According to DFT (PBEsol), the band of the Si-O stretch of O bonded to La and Si (the lower in wavenumber of 2 such; one mode per cell) at the reacting site after the step La-O-H* + Hf(NMe2)4 → La-O-Hf(NMe2)3* + HNMe2 (earlier: LaCp3 binds at O-H and loses Cp as CpH, then H2O replaces the grafted group's Cp with OH, releasing CpH (twice)) on α-cristobalite SiO2(101) with 4.9 single silanols per nm² (1.6 nm² cell) (remark: not checked against measurements; another conformer than in r2SCAN+rVV10; other bonds also changed, which the equation doesn't show; the product may have lower forms; rough, from few k-points) has an IR intensity per cell summed over both in-plane directions of 340 km/mol. At the r2SCAN+rVV10 level, the band of the bend of SiH bonded to three Si (4 modes per cell) beside the reacting site before the step B2H6(g) → BH3* + BH3(g) (at two neighbouring top atoms (bare Si and bare Si)) on H-terminated Si(111) (apart from the reaction site) (cell covering 1.2 square nanometres) shows an ω_harm (intensity-weighted mean) of 629 cm⁻¹ and a ν̃_harm with H replaced by ²H of 469 cm⁻¹. At the LAK with a full core hole on r2SCAN geometries level, an O atom (neighbours Zn at 1.88 Å (which has 4 O), In at 2.09 Å (5 O), In at 2.13 Å (6 O); 3.49 Å from the defect) at an O vacancy (charge +2; the missing O was bonded to 3 In; nearest metals In at 2.1 Å, In at 2.5 Å, In at 2.8 Å, Zn at 3.0 Å and Zn at 3.3 Å) in amorphous indium zinc oxide with an atomic In:Zn ratio of 2:1 (remark: such values missed their lab check; a learned potential made the glass; includes a lasting rearrangement of the glass) shows an E_onset(with defect) − E_onset(without defect) for the same atom's O K-edge absorption of -0.42 eV and an O K-edge NEXAFS centroid shift referenced to the same atom without the defect of -0.19 eV. According to HSE06 ΔSCF on r2SCAN+rVV10 geometries, an N atom (bonded to 3 Si, and to Hf of the surface) of intact adsorbed trisilylamine on amorphous HfO2 with 6.7 F per nm² (coverage 0.84 per nm²) (remark: its lab check passed, but had no case like this; one small patch, and a learned potential made the glass; the surface is metastable, as it has a lower form) has an EB(N 1s) (adsorbate-free surface E_vac = 0, calibrated to one experimental line) of 404.60 eV. According to r2SCAN+rVV10 + harmonic transition-state theory on rescaled r2SCAN geometries and vibrations, F diffusing interstitially in MoP (P-6m2) (in the (001) plane, where transport is slowest) (remark: not checked against measurements) has a log10 of the diffusion coefficient in m²/s at 100 °C of -41.5, a log10 of the diffusion coefficient in m²/s at 400 °C of -25.5, a log10 of the diffusion coefficient in m²/s at 800 °C of -18.1, a diffusion activation energy Q (from the slope of the Arrhenius plot at 400 °C) of 2.66 eV and a base-10 logarithm of the Arrhenius prefactor for diffusion in m²/s at 400 °C of -5.6. At the HISS level, H_i defect in amorphous In-Hf-Zn oxide, cation ratio In:Hf:Zn = 3:1:2 (site-averaged value) (remark: a learned potential made the glass; not checked against measurements; some of its traps are shallow in r2SCAN, and may ionise in a larger cell) shows a charge-state transition level (+1/−1) under the CBM of -0.12 eV and an energy of the conduction band minimum relative to the (+1/-1) transition level, after any downhill hop at each charge of -0.12 eV. At the r2SCAN meta-GGA level, the B-Ti pair (B(Si)–Ti(Hf)) in zircon-type HfSiO₄ (charge -1, C2v symmetry, atom: the defect's B, with 4 O as neighbours) shows a single-atom spring constant k_max along the stiffest direction with all other atoms clamped of 26.8 eV/Å², a middle eigenvalue of the on-site force-constant matrix with all other atoms held fixed of 24.2 eV/Å² and a smallest eigenvalue of the on-site force-constant matrix with all other atoms held fixed of 19.5 eV/Å². At the r2SCAN-D4//ωB97X-D3(BJ) level, the gas-phase ligand exchange WH(O)2Cl + SiH4 → WH2(O)2 + SiH3Cl (remark: not checked against measurements) shows a ΔrH(298 K) of 73.0 kJ mol⁻¹.